Calculations on Tl2Ba2CaCu2O8 (I4/mmm) with r2SCAN+D3 (remark: in its own antiferromagnetic order) yield a total magnetic moment per atom of 0.00 μB per atom.